Calculated properties

## FePtNi2 (Pmmm), (110) surface, 4.2 Å film
r2SCAN results
near-Fermi-level density of states (DOS, window half-width ≈ 0.2 eV): 0.757 states/eV per atom
spin polarization P close to the Fermi level: -52.61 %
maximum local spin moment: 3.267 μB

## MgAg2 intermetallic (Cmcm, orthorhombic), (001) surface plane, 4.8 Å thick
PBE results
near-Fermi-level density of states (DOS, window half-width ≈ 0.2 eV): 0.407 states/eV per atom

## purple plague (AuAl2), (111) surface plane, 13.9 Å thick
LDA results
near-Fermi-level density of states (DOS, window half-width ≈ 0.2 eV): 0.428 states/eV per atom

## FeCo4 intermetallic (C2/m, monoclinic), (100) surface plane, 7.1 Å thick
PBEsol results
near-Fermi-level density of states (DOS, window half-width ≈ 0.2 eV): 0.998 states/eV per atom
spin polarization P close to the Fermi level: -62.64 %
maximum local spin moment: 2.595 μB

## Ta2NbGe4Si2 (C222, orthorhombic)
PBEsol results
near-Fermi-level density of states (DOS, window half-width ≈ 0.2 eV): 0.392 states/eV per atom
G_Hill: 128.5 GPa
aggregate Young's modulus Y (VRH): 309.0 GPa

## (110)-oriented Nb surface, 7.0 Å thick
PBE results
near-Fermi-level density of states (DOS, window half-width ≈ 0.2 eV): 1.396 states/eV per atom

## KIn3 intermetallic (Fm-3m, cubic), (110) surface plane, 5.4 Å thick
PBE results
remark: doubtful
near-Fermi-level density of states (DOS, window half-width ≈ 0.2 eV): 0.459 states/eV per atom

## AuAgSn2 intermetallic (P-3m1, trigonal), (10-10) surface plane, 3.7 Å thick
PBE results
near-Fermi-level density of states (DOS, window half-width ≈ 0.2 eV): 0.487 states/eV per atom

## CuZn (R-3m), (10-10) surface, 5.3 Å film
PBEsol results
remark: doubtful
near-Fermi-level density of states (DOS, window half-width ≈ 0.2 eV): 0.350 states/eV per atom

## WGe2 (I4/mmm), (001) surface, 12.3 Å film
PBEsol results
near-Fermi-level density of states (DOS, window half-width ≈ 0.2 eV): 0.706 states/eV per atom

## niobium sulfide Nb3S4 (P6_3/m, hexagonal), (0001) surface plane, 5.0 Å thick
r2SCAN results
near-Fermi-level density of states (DOS, window half-width ≈ 0.2 eV): 0.385 states/eV per atom

## (100)-oriented LaCuSbO surface (P4/nmm, tetragonal), 4.1 Å thick
PW91 results
near-Fermi-level density of states (DOS, window half-width ≈ 0.2 eV): 0.655 states/eV per atom

## NiSi, (100) film, about 8 Å thick, with Ge for the outermost Si
PBE results
near-Fermi-level density of states (DOS, window half-width ≈ 0.2 eV): 0.562 states/eV per atom

## aluminum antimonide AlSb (I-4m2, tetragonal)
PBEsol results
near-Fermi-level density of states (DOS, window half-width ≈ 0.2 eV): 0.388 states/eV per atom
average Fermi velocity: 11.66 10⁵ m/s

## hafnium tantalum niobium carbide HfTaNbC3 (Imm2, orthorhombic), (010) surface plane, 9.0 Å thick
PBEsol results
near-Fermi-level density of states (DOS, window half-width ≈ 0.2 eV): 0.236 states/eV per atom

## R8 Ge (R-3, rhombohedral)
PBE results
near-Fermi-level density of states (DOS, window half-width ≈ 0.2 eV): 0.131 states/eV per atom

## TiCoCu2 (Pmmm)
PBEsol results
near-Fermi-level density of states (DOS, window half-width ≈ 0.2 eV): 0.639 states/eV per atom
average Fermi velocity: 3.095 10⁵ m/s
spin polarization P close to the Fermi level: -21.24 %
maximum local spin moment: 0.579 μB

## titanium tin selenide TiSnSe (P3m1, trigonal), (11-20) surface plane, 5.0 Å thick
PBEsol results
near-Fermi-level density of states (DOS, window half-width ≈ 0.2 eV): 0.942 states/eV per atom

## strontium aluminum germanide SrAlGe (P-6m2, hexagonal), (11-20) surface plane, 8.7 Å thick
PBE results
near-Fermi-level density of states (DOS, window half-width ≈ 0.2 eV): 0.517 states/eV per atom

## (100)-oriented Ti3CN2 surface (P2_1/m, monoclinic), 5.2 Å thick
PBE results
near-Fermi-level density of states (DOS, window half-width ≈ 0.2 eV): 0.572 states/eV per atom

## TiNbO4 (Cmmm), (100) surface, 6.6 Å film
r2SCAN results
near-Fermi-level density of states (DOS, window half-width ≈ 0.2 eV): 0.407 states/eV per atom

## lead germanide PbGe (F-43m, cubic), (110) surface plane, 6.8 Å thick
PBE results
near-Fermi-level density of states (DOS, window half-width ≈ 0.2 eV): 0.422 states/eV per atom

## Cs (P63/mmc), (0001) surface, 13.2 Å film
PBE results
near-Fermi-level density of states (DOS, window half-width ≈ 0.2 eV): 1.241 states/eV per atom

## ScTaGaAl intermetallic, (110)-oriented film, ~7 Å thick, indexed on the ordered crystal's axes, outermost Al replaced by Ge
PBEsol results
near-Fermi-level density of states (DOS, window half-width ≈ 0.2 eV): 0.684 states/eV per atom

## ordered NbAs0.5P0.5 (Imm2, orthorhombic)
LDA results
remark: doubtful
near-Fermi-level density of states (DOS, window half-width ≈ 0.2 eV): 0.175 states/eV per atom
average Fermi velocity: 3.100 10⁵ m/s

## NaCl-type SnP
revPBE results
near-Fermi-level density of states (DOS, window half-width ≈ 0.2 eV): 0.331 states/eV per atom
average Fermi velocity: 13.47 10⁵ m/s

## Nb3Au2 intermetallic, (001)-oriented film, around 8 angstroms thick, outermost gold swapped out for mercury
PW91 results
remark: doubtful
near-Fermi-level density of states (DOS, window half-width ≈ 0.2 eV): 1.019 states/eV per atom

## (0001)-oriented Ag surface (R-3m, rhombohedral), 14.6 Å thick
PBE results
near-Fermi-level density of states (DOS, window half-width ≈ 0.2 eV): 0.302 states/eV per atom

## (010)-oriented ordered W0.5Mo0.5Si2 surface (Cmmm, orthorhombic), 7.9 Å thick
PBEsol results
near-Fermi-level density of states (DOS, window half-width ≈ 0.2 eV): 0.493 states/eV per atom

## CoAgAl4 intermetallic (R-3m, rhombohedral)
PBE results
near-Fermi-level density of states (DOS, window half-width ≈ 0.2 eV): 0.506 states/eV per atom
G_Hill: 33.00 GPa
aggregate Young's modulus Y (VRH): 88.60 GPa
single-crystal elastic constant C11: 141.8 GPa
single-crystal elastic constant C12: 69.57 GPa
single-crystal elastic constant C13: 74.79 GPa

## ZnAl (R-3m), (11-20) surface, 8.6 Å film
PBE+D3 results
remark: doubtful: the k-mesh, or the interpolation on it, may be too coarse
near-Fermi-level density of states (DOS, window half-width ≈ 0.2 eV): 0.340 states/eV per atom

## Hf2Pd intermetallic (I4/mmm, tetragonal)
BLYP results
near-Fermi-level density of states (DOS, window half-width ≈ 0.2 eV): 0.625 states/eV per atom
average Fermi velocity: 4.666 10⁵ m/s